Calculated properties

Crystal	Symmetry	System	Theory	Result
NiPtAl2	P4/mmm	-	PET-OMat-S (machine-learned potential)	lowest ω_opt(Γ) (< 0 if imaginary) 82.52 cm-1
CsSrI3	Cmcm	-	GGA-PBEsol	lowest ω_opt(Γ) (< 0 if imaginary) 25.55 cm-1; average ε_∞ 3.506; zero-frequency electronic refractive index (directional average) 1.872
AlRuGa	Pmmm	-	SevenNet-l3i5 (machine-learned potential)	lowest ω_opt(Γ) (< 0 if imaginary) 112.1 cm-1
Ge3Si7	Imm2	+1% strain along [010], no Poisson relaxation	Tersoff (force field)	lowest ω_opt(Γ) (< 0 if imaginary) 103.8 cm-1
K2NiBr5	I4mm	-	r²SCAN	lowest ω_opt(Γ) (< 0 if imaginary) 22.34 cm-1
Hf3Pd	P4/mmm	-	PET-OMat-S (machine-learned potential)	lowest ω_opt(Γ) (< 0 if imaginary) 88.04 cm-1
TaRuNiCu	Pmmm	-	HSE	lowest ω_opt(Γ) (< 0 if imaginary) 130.6 cm-1
HgI3	C2	-	r²SCAN	lowest ω_opt(Γ) (< 0 if imaginary) 17.67 cm-1; average ε_∞ 5.072; zero-frequency electronic refractive index (directional average) 2.252